Calculations on TiO<sub>2</sub>-terminated tetragonal SrTiO<sub>3</sub>(001), initially clean, with 7.4 HBr nm⁻² adsorbed (1.21 nm² cell) with r2SCAN+rVV10 (remark: a rebuilt layer, which a real surface needn't reach) yield a d(H-O), mean for added H bonded to 1 O of 0.975 Å.